DFT results

| formula | functional | remark | energy relative to the rock-salt phase [meV atom⁻¹] |
|---|---|---|---|
| B2 MgO | DFT (LDA) | doubtful: it includes the strain energy of another functional's geometry | 752.6 |